Calculated properties

Calculations on Mn6FeAlO2 [Fm-3m] with r²SCAN yield an energy of formation of -0.55 eV/atom.
Calculations on AlKSe2 [I-42d, No. 122] (at 8 GPa) with MN15 yield a theoretical smallest direct gap of 5.189 eV.
Calculations on Pd2Rh2SbAs [P4mm, No. 99] with HSE06 (remark: doubtful: it includes the strain energy of another functional's geometry) yield an energy of formation of -0.68 eV/atom.
Calculations on YbI2 [Pnnm, No. 58] with HSE06 yield a bulk modulus of 17 GPa.